Si(110) surface with all other surface sites capped by H, reaction Si2H6(g) → SiH3* + SiH3* (dissociative adsorption; SiH3 goes to the Ge atom and SiH3 to the Si atom) at two bonded surface atoms (bare Si and bare Ge), 1.25 nm² cell | transition-state theory on r2SCAN+rVV10 (remark: this method missed its lab check on barriers) | log10 of the rate of crossing the barrier in s⁻¹ (from the gas at 1 Torr, per free site, 400 °C): 0.6 | log10 of the rate of crossing the barrier in s⁻¹ (from the gas at 1 Torr, per free site, 600 °C): 0.8 | log10 of the rate of crossing the barrier in s⁻¹ (from the gas at 1 Torr, per free site, 800 °C): 1.0 | log10 of the rate of crossing the barrier in s⁻¹ (from the gas at 1 Torr, per free site, 1000 °C): 1.2 | log10 of the rate constant of crossing the barrier in s⁻¹ (from the adsorbed state, 400 °C): 8.4 | log10 of the rate constant of crossing the barrier in s⁻¹ (from the adsorbed state, 600 °C): 9.2
a-Al$_{2}$O$_{3}$ with 7.2 F/nm², reaction AlI2* + F* + SiI4(g) → AlI3* + SiFI3(g) at a top Al atom (originally bonded to 2 O and 2 F), 1.11 nm² cell | rev-vdW-DF2//r2SCAN+rVV10 (remark: not checked against measurements; a state may be metastable; one patch of a glass that a learned potential made; the surface is metastable, as it has a lower form) | reaction energy of the ligand's uptake: 0.78 eV
TiN (Fm-3m, no. 225), freestanding 0.42 nm thick membrane with (100) surface orientation, made, 2 atomic layers, 300 K, current along [001] | r²SCAN (remark: not checked against measurements) | ballistic conductance per width: 7.12 G₀/nm | ballistic conductance per cross-sectional area: 1.30 ×10¹⁵ S/m² | ratio to the bulk's ballistic conductance per area: 1.16 | ratio to the bulk's conductivity (at the same constant relaxation time): 0.963
SiO$_{2}$ (amorphous, OH coverage 4.1 nm⁻²), reaction O-H* + SiMe(OMe)3 → O-SiMe(OMe)2* + MeOH (first ligand exchange), 1.45 nm² cell | r2SCAN+rVV10 (remark: one patch of a glass that a learned potential made) | length of the new Si-O bond in the product: 1.63 Å
α-Si$_{3}$N$_{4}$, substitutional P on the N site (PN), on the 6c site with 3 Si neighbours at a mean 1.73 Å | DD-RSH-CAM | distance from the P atom to its nearest neighbour, Si (charge -4): 2.25 Å | displacement of the P atom from the lattice site (charge -4): 1.90 Å
AlAs (F-43m, no. 216), C substituting for Al at the (110) antiphase boundary, after sliding sideways from the ideal structure, charge +1 | HSE06 on r2SCAN geometries (remark: not checked against measurements; the reference site may not be converged) | segregation energy (on the site nearest the fault plane, negative if bound): -1.574 eV
ordered Sc$_{0.125}$Al$_{0.875}$N (Cm, no. 8), Si in an interstitial position ($\mathrm{Si_{i}}$), an ordered alloy, in the growth that favours it most, with chemical potentials relative to the elements of 0 eV for Si | r2SCAN with HSE06 band edges (remark: a lower state may be missing; not converged with the cell's size; not checked against measurements) | formation energy with Fermi level at valence band top (charge -1): 11.43 eV | formation energy with Fermi level at valence band top (charge -2): 15.72 eV
Mg solute at the Cu(111)∥bcc-Ta(110) CSL interface, substituting for Cu 3.1 Å from the interface plane, one solute atom per 0.78 nm², matched at 14:10 surface cells, rotated by 10.2°, Ta strained by 3.1% and -2.7% | r²SCAN (remark: not checked against measurements; an idealized interface, with no sites tried inside the Ta) | segregation energy from a substitutional site in bulk Cu (negative if bound): -0.16 eV
gaseous InFCl2 | ωB97M-V//r2SCAN+rVV10 (remark: only r2SCAN+rVV10 has a lab check's verdict) | dimerisation energy (per dimer, negative if bound): -2.08 eV
clean Ru(0001) surface, reaction Hf(NMe2)4 → C8H23HfN4* + H* (by C-H scission; Hf(NMe2)4 = tetrakis(dimethylamido)hafnium) at a full inhibitor layer of ethanethiol (bound by EtSH → C2H5S* + ½ H2; 6.3 per nm²), 1.57 nm² cell | r2SCAN+rVV10 (remark: not checked against measurements; a product has no bond to the surface, and might desorb) | reaction energy (from the separated reactants to the adsorbed products): 0.60 eV
gas-phase dissociation Nb(O)Me → NbO + CH3 | CCSD(T)//ωB97X-D3(BJ) (remark: not checked against measurements; some of this molecule's thresholds have a large triples correction) | bond dissociation energy at 0 K: 2.54 eV
t-ZrO$_{2}$ (100) slab in vacuum (P42/nmc, 8 cation layers), indexed on a 3.6 × 3.6 × 5.2 Å cell, with 3 × (O replaced by 2 F) on each face per 37 Å² cell | r2SCAN on r2SCAN+rVV10 geometries (remark: not checked against measurements; it may have no barrier to the lower form; rough, as the bare film leaves this phase; only metastable) | energy change from the bare film (per O replaced by 2 F, taking up HF and giving off H2O, negative if favorable): -1.767 eV
low-density a-InGaZnO$_{4}$ (ρ = 5.24 g/cm³), O atom (of a hydroxyl; neighbours Zn at 1.95 Å (which has 4 O), Zn at 2.07 Å (4 O), In at 2.35 Å (6 O); H at 0.969 Å; 0.97 Å from the defect) at interstitial H (charge +1; as a hydroxyl; nearest metals Zn at 2.4 Å, Zn at 2.5 Å, In at 2.7 Å, Ga at 3.5 Å and In at 3.6 Å) | HSE06 ΔSCF on r2SCAN geometries (remark: a learned potential made the glass; without the cell's charged background, about 0.2 eV higher per unit of positive charge) | core-level O 1s binding-energy shift (relative to its element's mean in the defect-free film): 2.07 eV
surface decomposition of SiBr$_{3}$* to SiBr$_{2}$* + Br* on the Si termination of tetragonal-phase WSi$_{2}$(112) | r2SCAN+rVV10//rev-vdW-DF2 (remark: not checked against measurements) | reaction energy (each species adsorbed separately): -0.57 eV
2H-AlN, O–vacancy complex (ON–VAl), charge -2 | r²SCAN | Bader charge of N (mean over 2 atoms 3.5 Å from the defect's centre): -2.40 e | Bader charge of Al (mean over 2 atoms 3.7 Å from the defect's centre): 2.40 e | Bader charge of N (mean over 2 atoms 3.8 Å from the defect's centre): -2.40 e | Bader charge of Al (mean over 2 atoms 4.0 Å from the defect's centre): 2.40 e
an isolated pair of neutral Mn and Cu atoms, lowest electronic state found, head-on collision, by centre-of-mass energy | scalar-relativistic PBE0 (remark: not checked against measurements) | distance of closest approach (at 1 eV): 1.804 Å | distance of closest approach (at 3 eV): 1.667 Å | distance of closest approach (at 10 eV): 1.446 Å | distance of closest approach (at 30 eV): 1.206 Å | distance of closest approach (at 100 eV): 0.944 Å | distance of closest approach (at 300 eV): 0.723 Å
hexagonal wurtzite AlN with a cation-site Zn fraction of 2.08% and an anion-site O fraction of 2.08%, stress-free, one quasi-random Al47ZnN47O cell, single domain | r²SCAN (remark: not checked against measurements) | elastic constant C11: 400 GPa | elastic constant C12: 136 GPa | elastic constant C13: 105 GPa | elastic constant C33: 380 GPa | elastic constant C44: 121 GPa
NbSi$_{2}$ (P6$_{2}$22, no. 180), substitutional Ge on the Si site (GeSi) | PBEsol (remark: not checked against measurements) | formation energy relative to that of Ge's most stable site (extreme Nb-rich limit, where a native defect costs no energy): 0.00 eV | formation energy relative to that of Ge's most stable site (extreme Si-rich limit, where a native defect costs no energy): 0.01 eV | formation energy relative to that of Ge's most stable site (chemical potentials midway between their two extremes): 0.00 eV
isolated neutral Rb–Pb atom pair, lowest electronic state found, relative to the separate atoms | scalar-relativistic r2SCAN (remark: not checked against measurements; lacks spin-orbit coupling, which matters here) | interaction energy (1.8 Å apart): 14.57 eV | interaction energy (2 Å apart): 7.274 eV | interaction energy (2.2 Å apart): 3.542 eV | interaction energy (2.4 Å apart): 1.357 eV | interaction energy (2.6 Å apart): -0.024 eV | interaction energy (2.8 Å apart): -0.803 eV
SiC (P63mc), double Shockley stacking fault (6,2) on (0001), 4H polytype, Zhdanov numbers counted towards the Si face, under 2% compressive biaxial strain in the plane | r²SCAN | expansion normal to the fault: -0.013 Å | step in an electron's potential energy across the fault (going towards the cation face): -0.216 eV
t-HfO$_{2}$ (100) slab in vacuum (P42/nmc, 8 cation layers), indexed on a 3.6 × 3.6 × 5.2 Å cell, with 2 H2O taken up on each face per 37 Å² cell | r2SCAN+rVV10 (remark: not checked against measurements; sensitive to the arrangement of H; the k-mesh can miss a band edge) | ionisation energy (mean of both faces): 5.41 eV | electron affinity (mean of both faces): 0.82 eV | computed band gap (counting any surface states): 4.58 eV
gaseous Mg(iPrCp)2 | PBE0-D3(BJ) | dipole moment: 0.46 D | HOMO energy: -6.05 eV | computed HOMO-LUMO gap: 5.79 eV | zero-point energy: 883.0 kJ/mol | standard entropy at 298 K: 558 J/(mol K) | harmonic wavenumber of the strongest infrared band: 779 cm-1
Mo(110)-supported Sb3 cluster, unreacted with the surface | RPBE (remark: the same calculation in r2SCAN+rVV10 missed its lab check) | energy of the heaped or upright form less the flat-lying form: 2.65 eV
the Σ19 (331)[1-10] symmetric tilt grain boundary in fcc Ir | r²SCAN (remark: this method missed its lab check) | grain boundary energy: 1.421 J/m² | excess volume per area: 0.33 Å
the aqueous cleavage of the Sb-O bond of Sb(OH)2-OSb(OH)2 (a cluster model of the native oxide of a III-V compound of Sb) by OH⁻, 3 further explicit waters, etchant at 1 mol/L, associative path | ωB97M-V/C-PCM//B3LYP-D4 (remark: this method missed its lab check) | Gibbs energy of the reactant complex relative to the separated reactants (25 °C): -9.5 kJ/mol | Gibbs energy of the first transition state relative to the separated reactants (Sb-O forms and H transfer, 25 °C): 5.1 kJ/mol | Gibbs energy of the intermediate relative to the separated reactants (adduct, 25 °C): -14.2 kJ/mol | Gibbs energy of the second transition state relative to the separated reactants (Sb-O forms and Sb-O breaks, 25 °C): 15.4 kJ/mol | Gibbs energy of the product complex relative to the separated reactants (25 °C): 2.4 kJ/mol
amorphous 1:4:1 indium-gallium-zinc oxide, Ga atom (bonded to 5 O; 3.34 Å from the defect) at an O vacancy holding one H (charge +1; as H on metal; the missing O was bonded to 1 In and 2 Ga; nearest metals Ga at 1.9 Å, In at 2.5 Å, Ga at 2.9 Å, Ga at 2.9 Å and Ga at 3.3 Å) | r²SCAN (remark: such values missed their lab check; a learned potential made the glass) | quadrupole coupling C_Q of ⁷¹Ga: -22.9 MHz | field-gradient asymmetry η: 0.24
bare TiN(100) versus amorphous Si3N4 with 4.3 NH2 and 4.3 NH per nm², initial uptake of bis(ethylcyclopentadienyl)ruthenium after the inhibitor N,N-dimethylaniline (100 Pa; a full layer wherever it stays), precursor at 10 Pa | transition-state theory on r2SCAN+rVV10 (no better than guessing on published processes) (remark: this method missed its lab check on sticking probabilities; first steps on ideal surfaces, not a film's selectivity; one patch of a glass that a learned potential made; the limits are for a further step that takes 1 s or no time; the slab has a lower form; this approach missed its lab check on selectivity) | lower limit of log10 of the uptake rate on TiN(100) over that on Si3N4 (150 °C): 16.6 | lower limit of log10 of the uptake rate on TiN(100) over that on Si3N4 (250 °C): 13.5 | upper limit of log10 of the uptake rate on TiN(100) over that on Si3N4 (150 °C): 21.8 | upper limit of log10 of the uptake rate on TiN(100) over that on Si3N4 (250 °C): 17.7
reaction SiH$_{2}$F(a) → SiH$_{2}$(a) + F(a) on IrSi(011), Si termination, b < a < c axis convention | r2SCAN+rVV10//rev-vdW-DF2 (remark: the same calculation in rev-vdW-DF2 missed its lab check; the saddle has no imaginary mode on a rigid slab) | activation barrier from the adsorbed reactant: 0.36 eV
clean W(110) surface, F atom (bonded to 2 W of the surface) of reacted MoF6 (split into F4Mo (on W) and 2 × F (on W)), coverage 0.88 per nm² | r2SCAN+rVV10 (remark: other products may be lower) | shortest bond length F-W (to the surface): 2.10 Å | longest bond length F-W (to the surface): 2.13 Å | height above the adsorbate-free surface's top heavy atom: 1.6 Å
amorphous In-Zn oxide (In:Zn = 1:1), O atom (bonded to 4 In; 3.70 Å from the defect) at an O vacancy (charge 0; the missing O was bonded to 3 In and 1 Zn; nearest metals Zn at 1.9 Å, In at 2.1 Å, In at 2.2 Å, In at 2.7 Å and Zn at 3.3 Å) | r²SCAN (remark: such values missed their lab check; a learned potential made the glass; the structure isn't a minimum in HSE06; it may ionize in a larger cell) | quadrupole coupling C_Q of ¹⁷O: 6.14 MHz | field-gradient asymmetry η: 0.45
reaction Al(N(CH3)2)2(iPr-amd)* → Al(N(CH3)2)2* + iPr-amd* on Al/Co-terminated CoAl(110), iPr-amd: N,N'-diisopropylacetamidinate | harmonic transition-state theory on r2SCAN+rVV10//rev-vdW-DF2 (remark: the same calculation in rev-vdW-DF2 missed its lab check on barriers; the slab's lower magnetic state isn't used) | log10 of the forward rate constant in s⁻¹ (200 °C): 12.7 | log10 of the forward rate constant in s⁻¹ (300 °C): 12.6 | log10 of the forward rate constant in s⁻¹ (400 °C): 12.5 | log10 of the backward rate constant in s⁻¹ (300 °C, per site at unit coverages): 6.7 | log10 of the reaction probability per collision from the gas (300 °C): 0.0
V_O defect in amorphous In-Ga-Zn oxide, In/Ga/Zn = 2/1/3, mean over 4 sites with 2 In + 1 Zn around the O site | HSE06 (remark: a learned potential made the glass; not checked against measurements; the RPA puts such levels lower in energy; leaves out sites that trap nothing; some of its traps are shallow in r2SCAN, and may ionise in a larger cell) | transition level below conduction band (+2/0): -0.01 eV | transition level below conduction band (+2/0, after any downhill hop at each charge): -0.19 eV | transition level below conduction band (+2/0, with both charges kept at one site): -0.01 eV